Relaxed structures from a DFT study of a Si vacancy near the interface of SiO2 on 4H-SiC(1-100)

They can include metastable forms and reference structures, such as a clean host or a free molecule. Learned potentials proposed many of the starting structures, and made any amorphous part.

A periodic cell (C80H4O69Si111), relaxed in r2SCAN:
264
Lattice="12.3112 0 0 0 10.0772 0 -0.1149 0.7693 25.09" pbc="T T T"
O 8.886 2.059 0.091
Si 4.481 5.299 0.145
Si 7.593 5.07 0.195
C 7.722 7.02 0.246
C 1.485 7.21 0.245
C 4.609 7.215 0.156
H 3.025 10.053 0.185
Si 10.724 5.138 0.342
Si 1.446 5.319 0.308
C 10.736 7.029 0.375
C 5.633 2.877 0.991
C 5.984 4.367 1.046
Si 2.987 2.826 1.085
C 9.142 4.57 1.141
Si 3.054 7.78 1.143
Si 6.167 7.772 1.084
Si 12.285 2.662 1.168
C 12.283 4.544 1.175
C 3.009 4.701 1.17
Si 9.201 7.718 1.231
Si 12.267 7.766 1.191
C 9.183 9.595 1.238
C 12.225 9.645 1.201
C 3.054 9.658 1.209
C 6.183 9.659 1.238
Si 9.143 2.769 1.543
C 4.657 2.206 1.896
Si 1.495 0.197 2.045
Si 4.621 0.23 2.022
C 1.546 2.093 2.025
Si 10.716 0.166 2.127
C 10.782 2.056 2.114
Si 7.694 0.179 2.227
C 6.152 7.074 2.85
Si 6.108 5.167 2.893
Si 9.175 5.212 2.934
Si 3.042 5.257 2.948
C 3.058 7.141 2.919
C 12.291 7.098 2.947
Si 12.278 5.199 2.954
C 9.223 7.09 2.98
Si 7.824 2.646 3.611
Si 1.54 2.707 3.816
Si 4.635 2.732 3.768
C 1.517 4.594 3.837
C 4.58 4.602 3.807
C 7.641 4.575 3.798
C 10.735 4.573 3.824
Si 1.517 7.745 3.827
Si 4.615 7.745 3.777
Si 7.675 7.679 3.845
C 1.511 9.633 3.821
C 4.609 9.65 3.797
Si 10.777 2.681 3.862
Si 10.757 7.718 3.855
C 7.682 9.524 3.932
C 10.752 9.598 3.876
C 6.198 2.068 4.573
Si -0.016 0.174 4.733
Si 3.066 0.179 4.693
Si 6.155 0.173 4.705
C 9.245 2.031 4.716
C 0.015 2.071 4.721
C 3.095 2.077 4.655
Si 9.217 10.218 4.761
Si 1.515 5.218 5.616
Si 4.601 5.222 5.583
Si 7.664 5.186 5.578
Si 10.747 5.207 5.601
C 1.522 7.113 5.607
C 4.611 7.121 5.567
C 7.68 7.07 5.617
C 10.76 7.096 5.623
Si 3.074 2.696 6.448
Si 6.17 2.686 6.395
Si -0.011 2.694 6.489
Si 9.222 2.681 6.475
C -0.028 4.583 6.499
C 3.065 4.587 6.487
C 6.127 4.568 6.455
C 9.216 4.568 6.478
Si -0.02 7.729 6.509
Si 3.071 7.735 6.479
Si 6.151 7.73 6.474
Si 9.217 7.716 6.503
C -0.014 9.616 6.504
C 3.06 9.624 6.472
C 6.142 9.621 6.482
C 9.233 9.601 6.527
C 1.528 2.069 7.348
C 4.624 2.064 7.289
C 7.68 2.061 7.337
Si 4.606 10.247 7.348
C 10.768 2.07 7.391
Si 7.686 10.245 7.371
Si 10.766 10.248 7.404
Si 1.524 10.251 7.374
Si 6.134 5.206 8.224
C 6.153 7.1 8.244
Si -0.037 5.213 8.283
Si 3.066 5.211 8.277
Si 9.219 5.207 8.259
C -0.025 7.105 8.293
C 3.073 7.107 8.266
C 9.223 7.099 8.278
Si 1.509 2.686 9.12
Si 4.617 2.692 9.056
Si 7.675 2.692 9.108
C 1.504 4.576 9.147
C 7.665 4.578 9.093
Si 4.633 7.72 9.14
C 4.607 9.604 9.118
C 7.691 9.618 9.146
Si 10.765 2.698 9.18
C 4.62 4.58 9.159
C 10.739 4.589 9.209
Si 1.526 7.732 9.154
Si 7.686 7.732 9.153
Si 10.742 7.733 9.19
C 1.516 9.618 9.155
C 10.771 9.622 9.182
C 3.076 2.036 9.902
C 6.123 2.057 9.95
C 9.207 2.066 10.014
Si 3.075 10.216 10.007
Si 6.14 10.25 9.992
Si 9.228 10.259 10.046
C 0.003 2.085 10.101
Si -0.009 10.258 10.084
Si 7.657 5.221 10.84
Si 1.496 5.224 10.915
C 1.53 7.115 10.933
C 4.673 7.102 10.929
C 7.69 7.12 10.94
Si 4.658 5.208 10.975
Si 10.729 5.245 11.017
C 10.722 7.138 11
Si 3.053 2.689 11.602
Si 6.079 2.665 11.704
C 3.046 4.577 11.742
Si 9.219 2.675 11.787
C 9.131 4.551 11.772
Si 3.12 7.686 11.777
Si -0.019 7.753 11.812
Si 6.182 7.79 11.831
C 3.085 9.558 11.794
C 6.147 9.664 11.761
C 9.23 9.682 11.838
Si -0.002 2.744 11.918
C 6.216 4.538 11.853
C -0.033 4.638 11.923
Si 9.184 7.804 11.88
C -0.009 9.615 11.883
C 1.625 2.039 12.638
C 4.529 2.079 12.588
C 7.614 2.107 12.626
C 10.746 2.078 12.707
Si 1.578 10.212 12.684
Si 4.602 10.265 12.652
Si 7.658 10.319 12.67
Si 10.77 10.283 12.787
O 8.705 4.936 13.144
O 3.288 6.916 13.235
O -0.057 7.094 13.317
Si 7.161 4.439 13.519
Si 2.997 5.323 13.45
O 6.386 7.487 13.463
O 8.978 7.555 13.515
Si 0.09 5.494 13.61
H 10.677 2.472 13.731
O 2.134 2.511 13.94
O 7.317 2.826 13.881
Si 3.777 2.764 14.119
H 4.635 9.812 14.059
O 1.57 5.231 14.195
O 1.724 9.711 14.218
O 7.615 9.716 14.188
O 4.015 4.393 14.323
Si 7.657 8.087 14.336
O 10.823 9.826 14.362
O 11.376 5.073 14.784
O 6.654 5.117 14.863
O 4.202 2.077 15.494
Si 1.753 9.008 15.667
O 2.782 7.748 15.757
O 7.643 7.82 15.933
Si 11.181 9.423 15.894
O 0.229 8.532 15.973
Si 11.311 4.699 16.356
Si 6.099 5.175 16.376
O 5.067 6.426 16.442
O 10.979 3.119 16.479
O 9.947 8.693 16.605
O 2.274 10.119 16.742
O 11.504 0.637 16.794
Si 3.985 7.542 16.838
Si 4.184 2.853 16.916
O 5.471 3.803 16.96
O 2.935 3.869 17.082
O 0.43 4.951 17.116
O 10.104 5.498 17.057
O 4.617 9.044 17.1
Si 8.494 8.377 17.237
O 7.4 5.296 17.279
Si 11.67 2.05 17.48
O 0.908 2.448 17.72
Si 3.577 10.171 17.717
Si 1.51 3.95 17.821
O 4.16 1.593 17.941
O 7.768 9.675 17.944
Si 8.789 5.569 18
O 3.269 7.115 18.235
O 8.662 7.174 18.349
O 11.005 2.138 18.944
O 8.906 4.4 19.136
O 3.161 9.619 19.186
O 1.776 4.375 19.357
Si 7.992 10.25 19.48
Si 3.302 8.044 19.567
O 9.557 9.823 19.638
O 7.869 1.836 19.757
O 4.759 7.817 20.217
Si 8.536 3.297 20.297
O 2.028 7.644 20.45
O 11.634 8.194 20.409
O 6.971 9.373 20.441
Si 11.241 2.19 20.545
Si 10.612 9.416 20.788
Si 1.167 4.373 20.851
O 0.17 3.111 21.006
O 11.477 0.681 21.096
O 9.87 2.842 21.103
O 0.349 5.767 21.059
Si 0.572 7.375 21.086
Si 6.067 8.161 21.096
O 6.867 6.76 21.314
O 7.739 4.245 21.391
O 2.405 4.178 21.917
O 9.595 9.035 21.982
Si 7.761 5.691 22.161
O 9.201 6.467 22.353
O 5.479 8.573 22.541
O 0.638 7.905 22.598
Si 9.322 7.925 23.096
O 2.912 9.097 23.169
Si 2.705 4.539 23.46
O 7.286 5.438 23.705
O 4.057 5.453 23.721
Si 1.375 8.843 23.664
Si 4.455 9.066 23.663
O 0.657 10.321 23.674
O 7.55 1.039 23.95
O 1.423 5.439 23.9
O 7.941 8.22 23.947
O 4.902 10.656 23.889
O 10.382 1.041 23.977
H 10.67 5.479 24.023
O 10.61 8.175 24.057
O 2.853 3.288 24.535
Si 11.914 1.075 24.588
Si 6.131 1.219 24.733
Si 8.97 1.262 24.762
O -0.094 2.686 24.773
O 5.978 2.931 25.062

A periodic cell (C80H4O69Si111, charge +2), relaxed in r2SCAN:
264
Lattice="12.3112 0 0 0 10.0772 0 -0.1149 0.7693 25.09" pbc="T T T"
O 6.14 1.937 0.047
Si 4.448 5.397 0.062
C 4.615 7.245 0.127
Si 7.579 5.201 0.232
C 7.761 7.086 0.216
C 1.506 7.185 0.231
H 3.061 10.043 0.169
Si 10.739 5.137 0.344
Si 1.486 5.292 0.294
C 10.739 7.033 0.369
Si 0.007 2.656 1.138
Si 3.138 2.777 1.062
C 9.101 4.535 1.148
Si 6.174 7.745 1.071
Si 3.051 7.777 1.136
Si 9.13 2.693 1.199
C 0 4.539 1.17
C 3.112 4.676 1.163
Si 9.226 7.756 1.212
Si 12.287 7.764 1.18
C 6.184 9.597 1.187
C 12.246 9.65 1.183
C 3.066 9.65 1.194
C 9.196 9.662 1.172
C 6.135 2.183 1.365
Si 4.624 0.139 2.041
Si 1.513 0.206 2.039
C 1.606 2.102 1.994
C 4.783 2.127 1.977
C 7.459 2.092 2.048
C 10.719 2.09 2.05
Si 7.676 0.122 2.108
Si 10.736 0.192 2.095
Si -0.011 5.21 2.947
Si 9.2 5.217 2.932
Si 3.071 5.26 2.94
C -0.013 7.109 2.936
C 3.071 7.145 2.91
C 6.16 7.13 2.866
Si 6.154 5.272 2.956
C 9.217 7.111 2.955
Si 1.545 2.717 3.797
Si 4.634 2.711 3.821
Si 10.752 2.71 3.823
C 1.54 4.604 3.82
C 4.621 4.599 3.775
C 7.662 4.588 3.803
C 10.744 4.596 3.808
Si 7.689 7.739 3.836
Si 10.765 7.738 3.846
Si 1.521 7.755 3.829
Si 4.604 7.755 3.804
C 1.517 9.644 3.811
C 4.612 9.647 3.814
C 10.748 9.627 3.846
Si 7.629 2.702 3.855
C 7.681 9.63 3.86
Si -0.016 0.192 4.723
Si 3.055 0.191 4.708
Si 6.138 0.186 4.741
Si 9.226 0.187 4.746
C -0.009 2.09 4.681
C 3.08 2.088 4.668
C 6.128 2.078 4.73
C 9.201 2.084 4.689
Si 1.521 5.233 5.613
Si 4.607 5.236 5.601
Si 7.671 5.233 5.618
Si 10.752 5.232 5.601
C 1.524 7.127 5.6
C 4.609 7.128 5.573
C 7.677 7.121 5.595
C 10.757 7.121 5.607
Si -0.02 2.713 6.477
Si 3.061 2.709 6.471
Si 6.136 2.708 6.499
Si 9.216 2.709 6.494
C -0.027 4.601 6.485
C 3.068 4.599 6.48
C 6.131 4.596 6.47
C 9.217 4.598 6.478
Si -0.02 7.749 6.51
Si 3.064 7.748 6.494
Si 6.143 7.749 6.493
Si 9.223 7.75 6.505
C -0.019 9.637 6.49
C 3.058 9.638 6.475
C 6.141 9.633 6.491
C 9.223 9.638 6.504
C 1.511 2.085 7.344
C 4.595 2.082 7.335
C 7.678 2.084 7.361
C 10.761 2.093 7.38
Si 1.515 10.268 7.383
Si 4.596 10.264 7.373
Si 7.684 10.267 7.391
Si 10.764 10.271 7.405
C 6.151 7.12 8.249
Si -0.039 5.231 8.286
Si 3.064 5.228 8.291
Si 6.129 5.23 8.256
Si 9.218 5.233 8.277
C -0.03 7.124 8.285
C 3.069 7.122 8.268
C 9.218 7.125 8.269
Si 1.496 2.702 9.133
Si 4.598 2.708 9.099
Si 7.675 2.711 9.142
C 1.498 4.592 9.146
C 7.665 4.599 9.101
C 4.602 9.619 9.128
Si 10.76 2.718 9.191
C 4.613 4.597 9.171
C 10.738 4.609 9.207
Si 1.519 7.748 9.164
Si 4.627 7.736 9.157
Si 7.683 7.752 9.166
Si 10.739 7.753 9.195
C 1.509 9.634 9.155
C 7.688 9.637 9.151
C 10.764 9.642 9.176
C 3.057 2.051 9.919
C 6.117 2.074 9.965
C 9.208 2.083 10.026
Si 3.065 10.23 10.023
Si 6.135 10.267 10.009
C -0.007 2.102 10.105
Si -0.016 10.275 10.095
Si 9.226 10.277 10.061
Si 1.488 5.239 10.929
Si 7.652 5.239 10.859
C 1.522 7.13 10.935
C 4.667 7.116 10.935
C 7.686 7.136 10.941
Si 4.651 5.223 10.999
Si 10.725 5.261 11.029
C 10.717 7.154 10.996
Si 3.039 2.702 11.624
Si 6.071 2.678 11.728
Si 9.218 2.688 11.807
C 3.036 4.59 11.752
C 9.127 4.564 11.78
Si 3.113 7.7 11.788
Si -0.026 7.768 11.82
Si 6.177 7.804 11.841
C 3.078 9.571 11.8
C 6.143 9.677 11.769
C 9.226 9.696 11.845
Si -0.01 2.758 11.937
C 6.211 4.552 11.863
C -0.042 4.653 11.933
Si 9.18 7.82 11.887
C -0.015 9.63 11.887
C 4.519 2.091 12.598
C 7.61 2.117 12.638
C 1.615 2.05 12.655
C 10.742 2.09 12.723
Si 1.571 10.223 12.701
Si 4.596 10.277 12.665
Si 7.653 10.329 12.687
Si 10.766 10.294 12.806
O 8.701 4.948 13.15
O 3.28 6.926 13.238
O 12.239 7.107 13.319
Si 7.159 4.451 13.536
Si 2.986 5.335 13.468
O 6.382 7.489 13.463
O 8.973 7.561 13.515
Si 0.073 5.51 13.633
H 10.675 2.483 13.748
O 7.313 2.836 13.889
O 2.124 2.525 13.953
Si 3.769 2.772 14.139
H 4.63 9.815 14.067
O 1.556 5.245 14.206
O 1.723 9.711 14.227
O 7.61 9.715 14.197
O 4.006 4.401 14.333
Si 7.651 8.085 14.345
O 10.819 9.827 14.374
O 11.359 5.094 14.809
O 6.648 5.124 14.875
O 4.204 2.065 15.497
Si 1.751 8.995 15.676
O 2.782 7.735 15.751
O 7.632 7.802 15.937
Si 11.173 9.403 15.905
O 0.226 8.52 15.97
Si 11.308 4.68 16.375
Si 6.099 5.157 16.394
O 10.991 3.092 16.46
O 5.066 6.406 16.46
O 9.941 8.653 16.602
O 11.478 0.605 16.828
Si 3.979 7.521 16.837
O 2.271 10.097 16.76
Si 4.191 2.829 16.927
O 5.475 3.781 16.969
O 2.938 3.842 17.084
O 0.434 4.926 17.122
O 10.109 5.443 17.13
O 4.616 9.019 17.111
Si 8.489 8.348 17.24
O 7.408 5.264 17.289
Si 11.665 2.031 17.48
O 0.905 2.417 17.723
Si 3.579 10.147 17.73
Si 1.512 3.917 17.814
O 4.165 1.568 17.95
O 7.764 9.65 17.948
Si 8.776 5.542 18.042
O 3.249 7.091 18.229
O 8.649 7.154 18.365
O 10.998 2.151 18.948
O 8.843 4.404 19.224
O 3.176 9.589 19.205
O 1.778 4.337 19.356
Si 7.999 10.216 19.478
Si 3.314 8.01 19.559
O 9.57 9.8 19.623
O 7.863 1.793 19.8
O 4.779 7.76 20.198
Si 8.522 3.253 20.348
O 11.669 8.158 20.375
Si 11.243 2.163 20.545
O 2.066 7.603 20.483
O 7.004 9.307 20.451
Si 10.64 9.374 20.744
Si 1.172 4.331 20.841
O 0.174 3.075 21.033
O 9.871 2.798 21.133
O 0.367 5.728 21.077
Si 0.592 7.335 21.067
Si 6.093 8.088 21.061
O 11.487 10.721 21.082
O 6.878 6.679 21.322
O 7.723 4.151 21.51
O 2.43 4.136 21.906
O 9.626 8.934 21.934
Si 7.709 5.615 22.223
O 9.15 6.374 22.482
O 5.517 8.467 22.532
O 0.621 7.872 22.592
Si 9.329 7.882 23.079
O 2.935 9.013 23.117
Si 2.748 4.496 23.431
Si 1.4 8.799 23.625
Si 4.472 9.02 23.585
O 4.089 5.467 23.692
O 0.762 10.307 23.677
O 7.166 5.442 23.801
O 4.931 10.601 23.792
O 7.614 0.945 23.865
O 10.486 0.881 23.889
O 1.471 5.389 23.907
O 7.959 8.28 23.934
H 10.675 5.461 24.036
O 10.616 8.125 24.047
Si 11.984 1.046 24.549
O 2.963 3.264 24.515
Si 6.185 1.088 24.624
Si 9.066 1.216 24.587
O -0.078 2.664 24.75
O 9.042 2.839 24.794

A periodic cell (C80H4O69Si111, charge -2, net moment 2 μB), relaxed in r2SCAN:
264
Lattice="12.3112 0 0 0 10.0772 0 -0.1149 0.7693 25.09" pbc="T T T"
Si 4.475 5.55 0.109
H 3.009 0.024 0.216
Si 7.544 5.111 0.171
C 7.732 7.041 0.201
C 1.469 7.199 0.21
C 4.597 7.38 0.154
Si 1.452 5.276 0.3
Si 10.71 5.121 0.357
C 10.726 7.015 0.372
Si 5.101 2.864 0.518
C 5.896 4.609 0.911
C 9.098 4.528 1.12
C 3.034 4.998 1.15
Si 3.025 7.813 1.14
Si 6.168 7.825 1.051
Si 0.028 2.647 1.179
C 12.276 4.539 1.17
Si 9.196 7.747 1.189
Si 12.265 7.764 1.173
C 9.189 9.629 1.18
C 12.228 9.631 1.196
C 3.019 9.665 1.225
C 6.183 9.679 1.159
Si 9.135 2.673 1.251
Si 4.598 0.226 2.027
Si 1.488 0.243 2.067
Si 7.67 0.224 2.105
Si 10.716 0.199 2.09
C 1.412 2.048 2.142
C 4.636 2.049 2.059
C 10.744 2.089 2.061
C 7.748 2.019 2.167
Si 6.053 5.171 2.797
C 6.132 7.098 2.831
Si 9.147 5.195 2.901
Si 12.269 5.197 2.939
Si 3.027 5.251 2.939
C 9.194 7.097 2.945
C 12.276 7.102 2.941
C 3.037 7.163 2.936
Si 1.51 2.699 3.807
Si 4.576 2.699 3.752
Si 7.639 2.681 3.811
Si 10.732 2.689 3.83
C 1.497 4.6 3.843
C 4.563 4.593 3.793
C 7.605 4.583 3.775
C 10.707 4.586 3.811
Si 7.645 7.722 3.799
Si 10.734 7.735 3.824
Si 1.499 7.756 3.829
Si 4.596 7.754 3.773
C 1.488 9.628 3.845
C 4.593 9.632 3.815
C 7.654 9.597 3.859
C 10.725 9.623 3.858
Si 3.042 0.187 4.69
Si 6.118 0.189 4.702
Si 9.186 0.186 4.727
Si 12.271 0.197 4.721
C 3.047 2.079 4.71
C 6.106 2.076 4.72
C 9.2 2.08 4.759
C 12.264 2.089 4.751
Si 1.492 5.222 5.606
Si 4.578 5.217 5.564
Si 7.634 5.212 5.558
Si 10.72 5.218 5.583
C 1.497 7.115 5.621
C 4.589 7.115 5.575
C 7.654 7.104 5.591
C 10.734 7.112 5.61
Si 3.038 2.698 6.463
Si 6.115 2.695 6.46
Si 9.204 2.699 6.501
Si 12.258 2.703 6.495
C 3.041 4.591 6.497
C 6.105 4.585 6.468
C 9.186 4.591 6.482
C 12.252 4.595 6.505
Si 3.049 7.74 6.474
Si 6.123 7.74 6.466
Si 9.193 7.739 6.481
Si 12.267 7.741 6.498
C 3.038 9.627 6.489
C 6.122 9.626 6.492
C 9.201 9.626 6.514
C 12.266 9.628 6.51
C 4.578 2.074 7.346
C 1.488 2.078 7.372
C 7.655 2.076 7.376
C 10.739 2.086 7.433
Si 1.496 10.261 7.371
Si 4.58 10.256 7.353
Si 7.661 10.26 7.371
Si 10.738 10.265 7.398
Si 6.112 5.22 8.226
Si 3.044 5.219 8.273
Si 9.194 5.225 8.254
Si 12.249 5.224 8.277
C 3.052 7.114 8.278
C 6.135 7.112 8.252
C 9.2 7.118 8.275
C 12.261 7.117 8.299
Si 1.478 2.694 9.129
Si 4.583 2.7 9.083
Si 7.654 2.703 9.127
C 7.644 4.592 9.106
Si 4.613 7.729 9.141
C 4.587 9.613 9.134
Si 10.74 2.71 9.198
C 1.479 4.586 9.157
C 4.598 4.591 9.175
C 10.714 4.604 9.22
Si 1.503 7.741 9.152
Si 7.665 7.745 9.152
Si 10.719 7.746 9.184
C 1.491 9.627 9.166
C 7.671 9.63 9.159
C 10.745 9.634 9.191
C 3.043 2.045 9.929
C 6.099 2.068 9.976
C 9.184 2.077 10.044
Si 3.051 10.225 10.01
Si 6.119 10.261 10
C -0.022 2.096 10.128
Si -0.033 10.268 10.088
Si 9.207 10.271 10.054
Si 7.64 5.232 10.846
Si 1.476 5.233 10.916
C 1.51 7.125 10.943
C 4.657 7.112 10.94
C 7.673 7.131 10.95
Si 4.639 5.218 10.978
Si 10.708 5.256 11.019
C 10.703 7.149 11.006
Si 3.027 2.697 11.618
Si 6.06 2.675 11.719
Si 9.2 2.685 11.805
C 3.026 4.586 11.753
C 9.113 4.561 11.784
Si 3.102 7.696 11.779
Si -0.038 7.761 11.818
Si 6.166 7.799 11.839
C 3.066 9.567 11.804
C 6.13 9.674 11.777
Si -0.023 2.752 11.934
C 6.199 4.549 11.868
C -0.053 4.647 11.936
Si 9.168 7.814 11.883
C -0.028 9.624 11.897
C 9.213 9.692 11.855
C 4.508 2.089 12.605
C 7.594 2.118 12.648
C 1.605 2.049 12.664
C 10.726 2.088 12.732
Si 1.561 10.221 12.691
Si 4.582 10.275 12.659
Si 7.64 10.329 12.683
Si 10.755 10.292 12.801
O 8.691 4.944 13.16
O 3.273 6.928 13.242
O 12.232 7.102 13.327
Si 7.146 4.45 13.524
Si 2.985 5.335 13.452
O 6.377 7.498 13.477
O 8.971 7.563 13.524
Si 0.078 5.502 13.615
H 10.659 2.478 13.757
O 7.298 2.839 13.904
O 2.117 2.516 13.97
Si 3.76 2.776 14.132
H 4.614 9.823 14.068
O 1.56 5.246 14.203
O 1.719 9.719 14.229
O 7.604 9.724 14.205
O 3.999 4.405 14.335
Si 7.652 8.094 14.346
O 10.828 9.84 14.384
O 11.391 5.076 14.814
O 6.649 5.132 14.871
O 4.201 2.091 15.504
Si 1.769 9.008 15.671
O 2.805 7.752 15.752
O 7.656 7.821 15.945
Si 11.197 9.424 15.909
O 0.246 8.531 15.983
Si 11.35 4.692 16.383
Si 6.125 5.174 16.392
O 11.024 3.109 16.498
O 5.092 6.425 16.473
O 9.968 8.678 16.614
O 2.293 10.114 16.749
O 11.521 0.628 16.826
Si 4.001 7.543 16.843
Si 4.207 2.859 16.928
O 5.504 3.795 16.969
O 2.978 3.895 17.108
O 10.142 5.488 17.083
O 4.636 9.046 17.099
O 0.464 4.944 17.153
O 7.441 5.278 17.277
Si 8.516 8.362 17.251
Si 11.729 2.046 17.497
O 0.977 2.435 17.686
Si 3.595 10.167 17.727
O 4.179 1.592 17.945
Si 1.553 3.944 17.855
Si 8.822 5.547 18.02
O 7.8 9.657 17.967
O 3.265 7.122 18.227
O 8.686 7.154 18.356
O 11.116 2.171 18.975
O 8.946 4.365 19.136
O 3.183 9.614 19.192
O 1.826 4.33 19.393
Si 8.053 10.217 19.511
Si 3.347 8.036 19.572
O 9.628 9.807 19.618
O 7.941 1.803 19.779
O 4.837 7.814 20.133
Si 8.605 3.266 20.322
O 11.713 8.173 20.354
O 2.095 7.618 20.468
O 7.037 9.337 20.467
Si 11.343 2.187 20.586
Si 10.691 9.388 20.767
Si 1.276 4.363 20.924
O 11.559 0.655 21.07
O 9.955 2.833 21.111
O 0.277 3.089 21.078
O 0.417 5.744 21.065
Si 0.626 7.354 21.088
Si 6.114 8.105 21.089
O 6.919 6.7 21.236
O 7.791 4.205 21.39
O 2.557 4.245 21.938
O 9.674 8.982 21.94
Si 7.803 5.665 22.146
O 9.244 6.441 22.299
O 5.478 8.426 22.52
O 0.638 7.903 22.583
Si 9.369 7.889 23.071
O 2.924 9.043 23.085
Si 2.947 4.693 23.476
O 4.005 5.948 23.599
Si 4.458 9.038 23.61
O 7.31 5.448 23.671
Si 1.406 8.833 23.653
O 0.748 10.333 23.661
O 4.973 10.585 23.706
O 7.659 0.889 23.855
O 10.494 0.875 23.89
O 7.981 8.201 23.885
O 1.488 5.249 23.96
H 10.656 5.482 24.033
O 10.645 8.113 24.039
O 3.673 3.642 24.486
Si 11.979 1.052 24.585
Si 6.194 1.15 24.568
Si 9.072 1.205 24.622
O 6.001 2.748 24.67
O -0.066 2.66 24.768
O 9.084 2.822 24.82
